Simulation summary

* ordered Al₀.₅In₀.₅P (P4̄m2, No. 115): PBE+D4 bulk modulus 77 GPa
* BiSrS₂F (P4/nmm, No. 129), ultrathin sheet, 2-layer stack: DFT-LDA (remark: doubtful: the k-points may have missed a band edge, or a crossing of bands) electron affinity 4.8 eV
* CeLaAl2Si2 (Imm2): DFT (PBE) volume 22 Å³ per atom
* B₂NP (R3m, No. 160), (112̄0) surface plane, film 7.3 angstroms in thickness: DFT-LDA calculated band gap 0.1 eV